DFT results

Task: estimate the transition-state theory on HSE06-D3(BJ)//r2SCAN+rVV10 result for the reaction C4H11O3Si* + H* → Si(nBu)(OH)3 at a full inhibitor layer of butyltrihydroxysilane (bound by Si(nBu)(OH)3 + OH* → SiC4H11O3* + H2O; 4.2 per nm²) on a-HfO$_2$ (6.7 OH/nm²) (1.19 nm² periodic slab model) (remark: r2SCAN+rVV10 missed its lab check on layers' densities and losses; one patch of a glass that a learned potential made; the reference surface relaxed to a lower form).
Answer: forward Arrhenius activation energy at 250 °C 0.76 eV, log10 of the forward rate constant in s⁻¹ at 250 °C 6.0, log10 of the back-reaction rate constant in s⁻¹ at 250 °C 8.8, −k$_B$ d ln k$_{des}$/d(1/T) of the gaseous product at 250 °C 2.06 eV and log10(k$_{des}$/s⁻¹) of the gaseous product at 250 °C 1.6